Simulation summary

[HSE] MgCdSeS (Pmm2): calculated band gap = 1.65 eV
[HISS] MnSiO3 (R-3), +1.6% biaxial strain in the (0001) plane, other dimensions held: calculated band gap = 6.37 eV
[r²SCAN] MoCo4 (I4/m): calculated band gap = 0.00 eV
[HSE] Ru2Pt (R32): calculated band gap = 0.00 eV
[HSE] LiScAlBiO6 (R3), [1-100] axis strained by +3%, remaining dimensions unchanged: calculated band gap = 2.63 eV
[vdW-DF-cx] TiMo2Ir (F-43m): calculated band gap = 0.00 eV
[DD-r²SCANH] ZrSnS4 (P3m1), 1 + 1 superlattice: calculated band gap = 2.00 eV
[r²SCAN] BaCo2B2 (I4/mmm): calculated band gap = 0.00 eV
[r²SCAN] Cr4Pd (Fmmm): calculated band gap = 0.00 eV
[HSE] InSbS4 (C2/m): calculated band gap = 1.30 eV
[BEEF-vdW] Ta2WVC4 (Amm2): calculated band gap = 0.00 eV
[r²SCAN] Pd6GeSi2 (P-6): calculated band gap = 0.00 eV
[HSE] Li6ZrSn (Amm2), lattice fixed to that of Mg6ZrSn: calculated band gap = 0.00 eV
[revM06] hexagonal magnesium boron nitride, (0001) in-plane biaxial strain of -2%: calculated band gap = 4.57 eV
[PBEsol+D3] Cu2HgIn2S5 (Cm): calculated band gap = 0.00 eV
[AM05] CoPt2Al4 (R-3m), +2.4% biaxial strain in the (0001) plane: calculated band gap = 0.00 eV
[HSE] Ge2S3 (R-3), uniaxial strain ∥ [0001]: -2%: calculated band gap = 0.77 eV
[rVV10] Sn2PtSe6 (P-31m): calculated band gap = 0.33 eV
[DD-RSH-CAM] Na2SnTeO6 (R3), uniaxial strain ∥ [0001]: +1%: calculated band gap = 6.59 eV
[HSE] LaScNi2Al4 (Amm2): calculated band gap = 0.00 eV
[r²SCANh] Ga7P3As3Sb (R3m), uniaxial strain ∥ [0001]: -1.2%: calculated band gap = 0.71 eV
[r²SCAN] RbNaMg2Bi2 (P4mm): calculated band gap = 0.63 eV
[r²SCAN+rVV10] VN2S6 (R3), +2.25% biaxial strain in the (0001) plane: calculated band gap = 0.00 eV
[LDA] Sc2Ru3Pt (R-3m): calculated band gap = 0.00 eV